We ran r2SCAN+U shifted to the HSE06 gap on Cs2MnAsO7C (P2_1/m) and found that its absorption threshold for vertical transitions at α = 1 μm⁻¹ is 3.62 eV, its calculated optical absorption onset relative to Eg is 0.10 eV, its absorption threshold for vertical transitions at α = 10 μm⁻¹ is 4.01 eV, its α at 589 nm (direct transitions only) is 0.00 per μm and its ideal solar cell efficiency for a 0.5 μm thick absorber with direct absorption only is 0.8 %.

When the barium aluminum chromium fluoride Ba2AlCr2F11 (P3_2) is calculated with r2SCAN+U shifted to the HSE06 gap, the absorption threshold for vertical transitions at α = 1 μm⁻¹ is 6.07 eV, the calculated optical absorption onset relative to Eg is 1.37 eV, the absorption threshold for vertical transitions at α = 10 μm⁻¹ is 9.16 eV, the α at 589 nm (direct transitions only) is 0.00 per μm and the ideal solar cell efficiency for a 0.5 μm thick absorber with direct absorption only is 0.0 %.

When FrAmSe2O8 (P-1) is calculated with r2SCAN shifted to the HSE06 gap, the absorption threshold for vertical transitions at α = 1 μm⁻¹ is 3.47 eV, the calculated optical absorption onset relative to Eg is 0.05 eV, the absorption threshold for vertical transitions at α = 10 μm⁻¹ is 6.09 eV, the α at 589 nm (direct transitions only) is 0.00 per μm and the ideal solar cell efficiency for a 0.5 μm thick absorber with direct absorption only is 0.7 %.

We ran r2SCAN+rVV10 shifted to the HSE06 gap on C10H17ON (P1) and found that its absorption threshold for vertical transitions at α = 1 μm⁻¹ is 7.01 eV, its calculated optical absorption onset relative to Eg is 0.06 eV, its absorption threshold for vertical transitions at α = 10 μm⁻¹ is 8.14 eV, its α at 589 nm (direct transitions only) is 0.00 per μm and its ideal solar cell efficiency for a 0.5 μm thick absorber with direct absorption only is 0.0 %.

We ran r2SCAN+rVV10 shifted to the HSE06 gap on GdAt3 (R-3) and found that its absorption threshold for vertical transitions at α = 1 μm⁻¹ is 3.58 eV, its calculated optical absorption onset relative to Eg is 0.46 eV, its absorption threshold for vertical transitions at α = 10 μm⁻¹ is 4.33 eV, its α at 589 nm (direct transitions only) is 0.00 per μm and its ideal solar cell efficiency for a 0.5 μm thick absorber with direct absorption only is 0.9 %.

We ran r2SCAN+rVV10 shifted to the HSE06 gap on the cesium holmium thulium selenide Cs3Ho2TmSe6 (C2/m) (remark: 4f levels left out) and found that its absorption threshold for vertical transitions at α = 1 μm⁻¹ is 3.37 eV, its calculated optical absorption onset relative to Eg is 0.80 eV, its absorption threshold for vertical transitions at α = 10 μm⁻¹ is 3.46 eV, its α at 589 nm (direct transitions only) is 0.00 per μm and its ideal solar cell efficiency for a 0.5 μm thick absorber with direct absorption only is 1.4 %.

We ran r2SCAN shifted to the HSE06 gap on BaSb2O6 (P-31m) and found that its absorption threshold for vertical transitions at α = 1 μm⁻¹ is 5.36 eV, its calculated optical absorption onset relative to Eg is 0.53 eV, its absorption threshold for vertical transitions at α = 10 μm⁻¹ is 5.69 eV, its α at 589 nm (direct transitions only) is 0.00 per μm and its ideal solar cell efficiency for a 0.5 μm thick absorber with direct absorption only is 0.0 %.

We ran r2SCAN+rVV10 shifted to the HSE06 gap on Rb2NaGaI4 (P2/m) and found that its absorption threshold for vertical transitions at α = 1 μm⁻¹ is 3.90 eV, its calculated optical absorption onset relative to Eg is 0.15 eV, its absorption threshold for vertical transitions at α = 10 μm⁻¹ is 4.24 eV, its α at 589 nm (direct transitions only) is 0.00 per μm and its ideal solar cell efficiency for a 0.5 μm thick absorber with direct absorption only is 0.1 %.

When InSBr (P3m1) is calculated with r2SCAN+rVV10 shifted to the HSE06 gap, the absorption threshold for vertical transitions at α = 1 μm⁻¹ is 3.39 eV, the calculated optical absorption onset relative to Eg is 0.12 eV, the absorption threshold for vertical transitions at α = 10 μm⁻¹ is 3.88 eV, the α at 589 nm (direct transitions only) is 0.00 per μm and the ideal solar cell efficiency for a 0.5 μm thick absorber with direct absorption only is 1.8 %.

We ran r2SCAN shifted to the HSE06 gap on the palladium gallium fluoride PdGaF6 (P-1) and found that its absorption threshold for vertical transitions at α = 1 μm⁻¹ is 2.79 eV, its calculated optical absorption onset relative to Eg is 0.04 eV, its absorption threshold for vertical transitions at α = 10 μm⁻¹ is 3.93 eV, its α at 589 nm (direct transitions only) is 0.00 per μm and its ideal solar cell efficiency for a 0.5 μm thick absorber with direct absorption only is 5.3 %.

When C4H8N2O2S (P-1) is calculated with r2SCAN+rVV10 shifted to the HSE06 gap, the absorption threshold for vertical transitions at α = 1 μm⁻¹ is 3.51 eV, the calculated optical absorption onset relative to Eg is 0.05 eV, the absorption threshold for vertical transitions at α = 10 μm⁻¹ is 3.54 eV, the α at 589 nm (direct transitions only) is 0.00 per μm and the ideal solar cell efficiency for a 0.5 μm thick absorber with direct absorption only is 1.2 %.

We ran r2SCAN shifted to the HSE06 gap on Gd2O2Se (P-3m1) and found that its absorption threshold for vertical transitions at α = 1 μm⁻¹ is 3.87 eV, its calculated optical absorption onset relative to Eg is 0.67 eV, its absorption threshold for vertical transitions at α = 10 μm⁻¹ is 4.33 eV, its α at 589 nm (direct transitions only) is 0.00 per μm and its ideal solar cell efficiency for a 0.5 μm thick absorber with direct absorption only is 0.3 %.

When the rubidium magnesium chloride Rb3MgCl5 (I4/mcm) is calculated with r2SCAN+rVV10 shifted to the HSE06 gap, the absorption threshold for vertical transitions at α = 1 μm⁻¹ is 6.03 eV, the calculated optical absorption onset relative to Eg is 0.17 eV, the absorption threshold for vertical transitions at α = 10 μm⁻¹ is 7.53 eV, the α at 589 nm (direct transitions only) is 0.00 per μm and the ideal solar cell efficiency for a 0.5 μm thick absorber with direct absorption only is 0.0 %.

We ran r2SCAN+rVV10 shifted to the HSE06 gap on C13H9NOS (P2_1) and found that its absorption threshold for vertical transitions at α = 1 μm⁻¹ is 3.34 eV, its calculated optical absorption onset relative to Eg is 0.05 eV, its absorption threshold for vertical transitions at α = 10 μm⁻¹ is 3.34 eV, its α at 589 nm (direct transitions only) is 0.00 per μm and its ideal solar cell efficiency for a 0.5 μm thick absorber with direct absorption only is 1.7 %.

When Li5AgSe3 (C2/c) is calculated with r2SCAN shifted to the HSE06 gap, the absorption threshold for vertical transitions at α = 1 μm⁻¹ is 2.89 eV, the calculated optical absorption onset relative to Eg is 0.07 eV, the absorption threshold for vertical transitions at α = 10 μm⁻¹ is 3.58 eV, the α at 589 nm (direct transitions only) is 0.00 per μm and the ideal solar cell efficiency for a 0.5 μm thick absorber with direct absorption only is 5.9 %.

When CdCsIBr2 (P2_1/m) is calculated with r2SCAN+rVV10 shifted to the HSE06 gap, the absorption threshold for vertical transitions at α = 1 μm⁻¹ is 4.03 eV, the calculated optical absorption onset relative to Eg is 0.03 eV, the absorption threshold for vertical transitions at α = 10 μm⁻¹ is 4.67 eV, the α at 589 nm (direct transitions only) is 0.00 per μm and the ideal solar cell efficiency for a 0.5 μm thick absorber with direct absorption only is 0.0 %.

We ran r2SCAN shifted to the HSE06 gap on LaAcMgO4 (Cmcm) and found that its absorption threshold for vertical transitions at α = 1 μm⁻¹ is 5.46 eV, its calculated optical absorption onset relative to Eg is 1.68 eV, its absorption threshold for vertical transitions at α = 10 μm⁻¹ is 5.91 eV, its α at 589 nm (direct transitions only) is 0.00 per μm and its ideal solar cell efficiency for a 0.5 μm thick absorber with direct absorption only is 0.0 %.

We ran r2SCAN shifted to the HSE06 gap on the calcium uranium molybdenum oxide CaUMo4O16 (P2/c) and found that its absorption threshold for vertical transitions at α = 1 μm⁻¹ is 3.98 eV, its calculated optical absorption onset relative to Eg is 0.07 eV, its absorption threshold for vertical transitions at α = 10 μm⁻¹ is 4.50 eV, its α at 589 nm (direct transitions only) is 0.00 per μm and its ideal solar cell efficiency for a 0.5 μm thick absorber with direct absorption only is 0.0 %.

When NbAsO4 (P-1) is calculated with r2SCAN shifted to the HSE06 gap, the absorption threshold for vertical transitions at α = 1 μm⁻¹ is 3.52 eV, the calculated optical absorption onset relative to Eg is 0.13 eV, the absorption threshold for vertical transitions at α = 10 μm⁻¹ is 3.81 eV, the α at 589 nm (direct transitions only) is 0.00 per μm and the ideal solar cell efficiency for a 0.5 μm thick absorber with direct absorption only is 1.2 %.

When the cesium gold hydride Cs6AuH5 (C2/m) is calculated with r2SCAN+rVV10 shifted to the HSE06 gap, the absorption threshold for vertical transitions at α = 1 μm⁻¹ is 2.90 eV, the calculated optical absorption onset relative to Eg is 0.01 eV, the absorption threshold for vertical transitions at α = 10 μm⁻¹ is 3.49 eV, the α at 589 nm (direct transitions only) is 0.00 per μm and the ideal solar cell efficiency for a 0.5 μm thick absorber with direct absorption only is 5.8 %.

When Ba2UF8 (I4/mmm) is calculated with r2SCAN+U shifted to the HSE06 gap, the absorption threshold for vertical transitions at α = 1 μm⁻¹ is 6.45 eV, the calculated optical absorption onset relative to Eg is 2.92 eV, the absorption threshold for vertical transitions at α = 10 μm⁻¹ is 7.07 eV, the α at 589 nm (direct transitions only) is 0.00 per μm and the ideal solar cell efficiency for a 0.5 μm thick absorber with direct absorption only is 0.0 %.

We ran r2SCAN+U shifted to the HSE06 gap on the francium zinc chromium fluoride FrZnCrF6 (Imma) and found that its absorption threshold for vertical transitions at α = 1 μm⁻¹ is 6.29 eV, its calculated optical absorption onset relative to Eg is 0.88 eV, its absorption threshold for vertical transitions at α = 10 μm⁻¹ is 6.97 eV, its α at 589 nm (direct transitions only) is 0.00 per μm and its ideal solar cell efficiency for a 0.5 μm thick absorber with direct absorption only is 0.0 %.

We ran r2SCAN+rVV10 shifted to the HSE06 gap on the barium calcium selenide Ba4CaSe5 (R-3m) and found that its absorption threshold for vertical transitions at α = 1 μm⁻¹ is 3.11 eV, its calculated optical absorption onset relative to Eg is 0.39 eV, its absorption threshold for vertical transitions at α = 10 μm⁻¹ is 3.27 eV, its α at 589 nm (direct transitions only) is 0.00 per μm and its ideal solar cell efficiency for a 0.5 μm thick absorber with direct absorption only is 2.9 %.

We ran r2SCAN+rVV10 shifted to the HSE06 gap on NaYbCl4 (P2/c) and found that its absorption threshold for vertical transitions at α = 1 μm⁻¹ is 3.26 eV, its calculated optical absorption onset relative to Eg is 0.01 eV, its absorption threshold for vertical transitions at α = 10 μm⁻¹ is 3.28 eV, its α at 589 nm (direct transitions only) is 0.00 per μm and its ideal solar cell efficiency for a 0.5 μm thick absorber with direct absorption only is 2.5 %.

We ran r2SCAN shifted to the HSE06 gap on the lithium cadmium indium fluoride LiCdInF6 (P4_2nm) and found that its absorption threshold for vertical transitions at α = 1 μm⁻¹ is 6.78 eV, its calculated optical absorption onset relative to Eg is 0.68 eV, its absorption threshold for vertical transitions at α = 10 μm⁻¹ is 7.40 eV, its α at 589 nm (direct transitions only) is 0.00 per μm and its ideal solar cell efficiency for a 0.5 μm thick absorber with direct absorption only is 0.0 %.

When pre-perovskite TiPbO3 (I4/m) is calculated with r2SCAN shifted to the HSE06 gap, the absorption threshold for vertical transitions at α = 1 μm⁻¹ is 4.30 eV, the calculated optical absorption onset relative to Eg is 0.79 eV, the absorption threshold for vertical transitions at α = 10 μm⁻¹ is 4.57 eV, the α at 589 nm (direct transitions only) is 0.00 per μm and the ideal solar cell efficiency for a 0.5 μm thick absorber with direct absorption only is 0.4 %.

We ran r2SCAN+rVV10 shifted to the HSE06 gap on C15H11N3O6 (P-1) and found that its absorption threshold for vertical transitions at α = 1 μm⁻¹ is 3.75 eV, its calculated optical absorption onset relative to Eg is 0.03 eV, its absorption threshold for vertical transitions at α = 10 μm⁻¹ is 4.44 eV, its α at 589 nm (direct transitions only) is 0.00 per μm and its ideal solar cell efficiency for a 0.5 μm thick absorber with direct absorption only is 0.3 %.

We ran r2SCAN+U shifted to the HSE06 gap on MnGeF6 (P2_1/c) and found that its absorption threshold for vertical transitions at α = 1 μm⁻¹ is 5.86 eV, its calculated optical absorption onset relative to Eg is 0.69 eV, its absorption threshold for vertical transitions at α = 10 μm⁻¹ is 6.69 eV, its α at 589 nm (direct transitions only) is 0.00 per μm and its ideal solar cell efficiency for a 0.5 μm thick absorber with direct absorption only is 0.0 %.

We ran r2SCAN+rVV10 shifted to the HSE06 gap on C10H9BrO3 (P2_1) and found that its absorption threshold for vertical transitions at α = 1 μm⁻¹ is 4.55 eV, its calculated optical absorption onset relative to Eg is 0.11 eV, its absorption threshold for vertical transitions at α = 10 μm⁻¹ is 4.84 eV, its α at 589 nm (direct transitions only) is 0.00 per μm and its ideal solar cell efficiency for a 0.5 μm thick absorber with direct absorption only is 0.0 %.

We ran r2SCAN shifted to the HSE06 gap on MgScO4B (Pmc2_1) and found that its absorption threshold for vertical transitions at α = 1 μm⁻¹ is 6.36 eV, its calculated optical absorption onset relative to Eg is 1.06 eV, its absorption threshold for vertical transitions at α = 10 μm⁻¹ is 6.59 eV, its α at 589 nm (direct transitions only) is 0.00 per μm and its ideal solar cell efficiency for a 0.5 μm thick absorber with direct absorption only is 0.0 %.

When ScErO2Se (P2_1/m) is calculated with r2SCAN shifted to the HSE06 gap (remark: 4f levels left out), the absorption threshold for vertical transitions at α = 1 μm⁻¹ is 3.80 eV, the calculated optical absorption onset relative to Eg is 0.50 eV, the absorption threshold for vertical transitions at α = 10 μm⁻¹ is 4.37 eV, the α at 589 nm (direct transitions only) is 0.00 per μm and the ideal solar cell efficiency for a 0.5 μm thick absorber with direct absorption only is 0.2 %.

When the thallium manganese chromium chloride TlMnCrCl6 (P312) is calculated with r2SCAN+U+rVV10 shifted to the HSE06 gap, the absorption threshold for vertical transitions at α = 1 μm⁻¹ is 3.04 eV, the calculated optical absorption onset relative to Eg is 0.30 eV, the absorption threshold for vertical transitions at α = 10 μm⁻¹ is 3.94 eV, the α at 589 nm (direct transitions only) is 0.00 per μm and the ideal solar cell efficiency for a 0.5 μm thick absorber with direct absorption only is 4.4 %.